Q: What does r²SCAN+rVV10 give for the etch step CH3Cl(g) → CH3 (on 1 Al and 1 N) + Cl (on 1 Al) (CH3Cl breaking its C-Cl bond) on uncovered AlN (101̄0) crystal face (cell area 0.93 nm²) (remark: charges from the smooth valence density)?
A: The net charge of the gas-derived atoms at the transition state from Bader analysis is -0.26 e and the Σq_Bader (gas-derived atoms, products adsorbed) is -0.58 e.

Task: estimate the RPBE-D3//r²SCAN+rVV10 result for BH₃ on an amorphous SiO₂ film surface with [OH] = 4.1 nm⁻² (coverage 0.69 per nm², reacted: split into BH2 (on O) and H (on Si), 1 B-H bond opened) (remark: the same calculation in r2SCAN+rVV10 missed its lab check; one small patch, and a learned potential made the glass; counts from the monomer, though the vapour can be largely dimers; the surface is metastable, as it has a lower form; other products may be lower).
Answer: reactive adsorption energy E_ads vs. gas-phase adsorbate (more negative = stronger binding) -1.46 eV

Q: What does DFT (PBEsol) give for Ir incorporated on the Si sublattice in NiSi [Pnma, orthorhombic] (remark: not checked against measurements)?
A: The relative formation energy of Ir (most stable site = 0) under extreme Ni-rich conditions, at which a native defect forms at no energy cost is 1.21 eV, the relative formation energy of Ir (most stable site = 0) under extreme Si-rich conditions, at which a native defect forms at no energy cost is 5.34 eV and the formation energy relative to the most stable Ir site, at the midpoint of the chemical potential range is 3.28 eV.

Q: What does LAK on r²SCAN geometries give for an O atom (bonded to 3 Ga; 3.99 Å from the defect) at interstitial H (charge +1; as a hydroxyl; nearest metals Ga at 2.2 Å, Zn at 2.4 Å, Zn at 2.5 Å, Zn at 2.6 Å and Ga at 2.7 Å) in amorphous gallium zinc oxide with an atomic Ga:Zn ratio of 1:1 (remark: such values missed their lab check; a learned potential made the glass)?
A: The ¹⁷O quadrupolar coupling constant C_Q is 4.40 MHz.

Task: estimate the HSE06 on r²SCAN geometries result for an In atom (bonded to 5 O and 1 H; to 6 O without the defect; 2.13 Å from the defect) at an O vacancy holding one H (charge +1; as H on metal; the missing O was bonded to 2 In, 1 Ga and 1 Zn; nearest metals Ga at 1.7 Å, In at 2.4 Å, Zn at 2.6 Å, In at 2.8 Å and Zn at 3.2 Å) in a-InGaZnO₄ (remark: such values missed their lab check, which had only other elements; a learned potential made the glass).
Answer: C_Q(¹¹⁵In) 212 MHz

Task: estimate the ωB97M-V//ωB97X-D3(BJ) result for the gas-phase dissociation MoClBr3 → MoBr3 + Cl (remark: not checked against measurements).
Answer: energy required to break the bond at T = 0 K 3.34 eV

Task: estimate the transition-state theory on r²SCAN+rVV10 result for the reaction [C5H7O2]* + HfCp2Cl2 → Cl* + [C5H7O2]Hf(C5H5)2Cl* (HfCp2Cl2 = dichlorobis(cyclopentadienyl)hafnium) at a full inhibitor layer of acetylacetone (enol) (bound by Hacac → C5H7O2* + ½ H2; 2.7 per nm²) on clean W(110) (cell footprint 1.48 nm², gas pressure set to 10 Pa) (remark: not checked against measurements; an unconfirmed saddle; with estimated vibrations).
Answer: log₁₀ of the Arrhenius prefactor for the surface reaction starting from the adsorbed state, in s⁻¹, at 250 °C 12.0 and log k (base 10, k in s⁻¹) for the surface reaction from the adsorbed state at 250 °C -8.9

Task: estimate the HSE06 (partly with r²SCAN force constants) + T-matrix and Boltzmann transport result for P on Ga's site in α-Ga2O3 [R-3c] (neutral, 1e20 defects/cm³, 300 K, relaxation-time approximation) (remark: the same calculation in r2SCAN missed its lab check).
Answer: phonon frequency at 50% cumulative lattice thermal conductivity 2.4 THz and phonon mean free path at 50% cumulative thermal conductivity 57 nm